First-principles data

- LiO8 [Cm, No. 8], P = 3 GPa: PET-OMAD-S (machine-learned potential) minimum optical phonon frequency ω_min at the Γ point (imaginary modes negative) -58.13 1/cm
- MgHfPd2 [Fm-3m, No. 225], (111) plane strained biaxially by +3%: PET-OMat-S (machine-learned potential) minimum optical phonon frequency ω_min at the Γ point (imaginary modes negative) 65.31 1/cm
- LaAu3Ge [Cm, No. 8]: PET-OMat-S (machine-learned potential) minimum optical phonon frequency ω_min at the Γ point (imaginary modes negative) 37.64 1/cm
- D1a WNi4, [100] axis strained by +2%, remaining dimensions unchanged: GGA-PBEsol minimum optical phonon frequency ω_min at the Γ point (imaginary modes negative) 174.0 1/cm
- In2AlGaN3P [Cm, No. 8]: PET-MAD-S 1.6 (machine-learned potential) minimum optical phonon frequency ω_min at the Γ point (imaginary modes negative) 77.53 1/cm
- TiAuCl6 [P-1], on the lattice of ZrAuCl6: r2SCAN+D3(BJ) minimum optical phonon frequency ω_min at the Γ point (imaginary modes negative) 58.68 1/cm
- Hg4S3Se [Pmn21, No. 31]: Stillinger-Weber (force field) minimum optical phonon frequency ω_min at the Γ point (imaginary modes negative) 50.74 1/cm
- MgZnTe2 [P-4m2, No. 115]: GGA-PBEsol minimum optical phonon frequency ω_min at the Γ point (imaginary modes negative) 49.14 1/cm
- Ba2GaNbO6 [Fm-3m], +3% biaxial strain in the (111) plane, other dimensions held: r2SCAN+D3(BJ)-ATM minimum optical phonon frequency ω_min at the Γ point (imaginary modes negative) 113.4 1/cm, mean clamped-ion dielectric constant 4.758, orientationally averaged refractive index in the long-wavelength limit 2.181, n_e − n_o -0.017
- NiAs-type NbS [P63/mmc, No. 194], -2% axial strain in the [1-100] direction: r²SCAN minimum optical phonon frequency ω_min at the Γ point (imaginary modes negative) 139.6 1/cm
- AgCoP [P4/nmm, No. 129]: GGA-PBEsol minimum optical phonon frequency ω_min at the Γ point (imaginary modes negative) 78.21 1/cm
- CoPt2Fe2 [I4mm, No. 107]: r²SCAN minimum optical phonon frequency ω_min at the Γ point (imaginary modes negative) 75.35 1/cm
- Sn4SiGe5 [Imm2, No. 44]: r²SCAN minimum optical phonon frequency ω_min at the Γ point (imaginary modes negative) 40.33 1/cm
- delafossite AgAlO2 [R-3m], at 1.5 GPa: GGA-PBEsol minimum optical phonon frequency ω_min at the Γ point (imaginary modes negative) 99.22 1/cm, direction-averaged lattice contribution to the thermal conductivity at room temperature 47.83 W/mK, phonon thermal conductivity κ_ph in the plane normal to c at room temperature 50.99 W/mK, lattice thermal conductivity κ_L along c at room temperature 41.51 W/mK, Tr(κ_L)/3 at room temperature with zero isotopic mass variance 48.42 W/mK
- NaCoO2 [P4/nmm, No. 129]: HSE (remark: not the ground state; doubtful: two programs disagree under PBEsol) minimum optical phonon frequency ω_min at the Γ point (imaginary modes negative) 93.95 1/cm
- Ti3RuCN3 [Pmm2, No. 25]: GGA-PBEsol minimum optical phonon frequency ω_min at the Γ point (imaginary modes negative) 58.79 1/cm
- LiCaScF6 [P3]: r²SCAN minimum optical phonon frequency ω_min at the Γ point (imaginary modes negative) 144.1 1/cm, mean clamped-ion dielectric constant 2.489, orientationally averaged refractive index in the long-wavelength limit 1.578, n_e − n_o 0.022
- Heusler ScCo2Sn, P = 10 GPa: r²SCAN minimum optical phonon frequency ω_min at the Γ point (imaginary modes negative) 212.1 1/cm
- HfRuNiSi2 [I-4m2, No. 119]: HISS minimum optical phonon frequency ω_min at the Γ point (imaginary modes negative) 121.0 1/cm
- Sr2MgWO6 [P-1, No. 2]: GGA-PBEsol minimum optical phonon frequency ω_min at the Γ point (imaginary modes negative) 16.08 1/cm
- LiAgMgSiSe3Te [P1, No. 1]: r²SCAN minimum optical phonon frequency ω_min at the Γ point (imaginary modes negative) 45.91 1/cm
- delafossite AgInO2 [R-3m], -1% uniaxial strain along [11-20]: GGA-PBEsol minimum optical phonon frequency ω_min at the Γ point (imaginary modes negative) 83.15 1/cm
- HfTiN2S [I4mm, No. 107], (001) plane strained biaxially by +1%: HSE minimum optical phonon frequency ω_min at the Γ point (imaginary modes negative) 64.38 1/cm
- Ga2AlNSb2 [I-4m2, No. 119]: HSE minimum optical phonon frequency ω_min at the Γ point (imaginary modes negative) -229.6 1/cm
- AcCuTeO6 [P312], +2.4% shear strain between [11-20] and [0001]: r²SCAN minimum optical phonon frequency ω_min at the Γ point (imaginary modes negative) 91.46 1/cm
- TiMnRhGe [F-43m], -0.8% biaxial strain in the (001) plane: r²SCAN minimum optical phonon frequency ω_min at the Γ point (imaginary modes negative) 216.8 1/cm
- KHgInBr6 [P312, No. 149]: PET-OMat-S+D3(BJ) (machine-learned potential) minimum optical phonon frequency ω_min at the Γ point (imaginary modes negative) 19.85 1/cm
- Cd3Zn2Se2Te3 [R3m, No. 160], (0001) plane strained biaxially by -0.75%: r²SCAN minimum optical phonon frequency ω_min at the Γ point (imaginary modes negative) 23.77 1/cm
- RbHBrI [Pm]: GGA-PBEsol minimum optical phonon frequency ω_min at the Γ point (imaginary modes negative) 31.58 1/cm, mean clamped-ion dielectric constant 2.757, orientationally averaged refractive index in the long-wavelength limit 1.661
- Ni6InSn [P-6m2, No. 187]: MACE-MPA-0 (machine-learned potential) minimum optical phonon frequency ω_min at the Γ point (imaginary modes negative) 88.43 1/cm
- Ta2Pb [I4/mmm, No. 139], (110) plane strained biaxially by -1.2%: LDA minimum optical phonon frequency ω_min at the Γ point (imaginary modes negative) 118.9 1/cm
- AgHTe [P21/m], on the lattice of NaHTe: GGA-PBEsol minimum optical phonon frequency ω_min at the Γ point (imaginary modes negative) 43.79 1/cm